{"compound": "Al6Ni4HfBa", "space_group": "No. 191", "system": "uniaxially strained by -1% along [1-100]", "method": "MACE-MPA-0 (machine-learned potential)", "strain energy Es [meV atom⁻¹]": 0.345, "applied uniaxial stress (σ > 0 for tension) [GPa]": -1.363}
{"compound": "HfSSe", "space_group": "No. 156", "system": "(0001) biaxial strain, ε = +0.5%", "method": "PET-OMAD-S+D3(BJ) (machine-learned potential)", "strain energy Es [meV atom⁻¹]": 0.475, "mean in-plane stress σ∥ (positive = tensile) [GPa]": 0.705}
{"compound": "M'-YTaO4", "space_group": "P2/c", "system": "+4.5% shear strain between [010] and [100]", "method": "PBE", "strain energy Es [meV atom⁻¹]": 5.061, "tangential stress [GPa]": 2.840}
{"compound": "ordered Ga0.5Al0.5As", "space_group": "No. 8", "system": "(100) biaxial strain, ε = -1.6%", "method": "GFN1-xTB (tight binding)", "strain energy Es [meV atom⁻¹]": 5.052, "mean in-plane stress σ∥ (positive = tensile) [GPa]": -2.283}
{"compound": "GaMnCu2Se4", "space_group": "No. 82", "system": "under biaxial strain of +1.6% in the (001) plane, other dimensions fixed", "method": "PET-OMat-S (machine-learned potential)", "strain energy Es [meV atom⁻¹]": 4.337, "mean in-plane stress σ∥ (positive = tensile) [GPa]": 1.873}
{"compound": "Al5Mo3", "space_group": "No. 123", "system": "+4.5% shear, axes [110] and [001]", "method": "EAM (force field)", "strain energy Es [meV atom⁻¹]": 3.215, "tangential stress [GPa]": 1.327}
{"compound": "ordered HgS0.25Se0.25Te0.5", "space_group": "No. 156", "system": "uniaxially strained by +0.8% along [0001]", "method": "r²SCAN", "strain energy Es [meV atom⁻¹]": 0.359, "applied uniaxial stress (σ > 0 for tension) [GPa]": 0.469}
{"compound": "ordered InAl0.5Ga0.5O3", "space_group": "No. 146", "system": "under biaxial strain of +2.4% in the (0001) plane, other dimensions fixed", "method": "PET-OMAD-S+D3(BJ) (machine-learned potential)", "strain energy Es [meV atom⁻¹]": 18.77, "mean in-plane stress σ∥ (positive = tensile) [GPa]": 11.06}
{"compound": "zinc-blende SiGe", "space_group": "F-43m", "system": "+1.12% shear strain between [110] and [001]", "method": "PET-OMat-S (machine-learned potential)", "strain energy Es [meV atom⁻¹]": 0.573, "tangential stress [GPa]": 0.739}
{"compound": "Ga2InSc3N6", "space_group": "No. 156", "system": "(0001) biaxial strain, ε = -2.4%", "method": "r²SCAN", "remark": "doubtful: two programs disagree under PBEsol", "strain energy Es [meV atom⁻¹]": 20.93}
{"compound": "WSSe", "system": "freestanding sheet, -1.5% equibiaxial in-plane strain", "method": "MACE-MPA-0 (machine-learned potential)", "strain energy Es [meV atom⁻¹]": 6.222, "mean normal membrane stress (tension positive) [N/m]": -2.250}
{"compound": "tetragonal TiBaO3", "system": "(001) biaxial strain, ε = +2%", "method": "rigid-ion Morse (force field)", "remark": "doubtful", "strain energy Es [meV atom⁻¹]": 6.295, "mean in-plane stress σ∥ (positive = tensile) [GPa]": 3.807}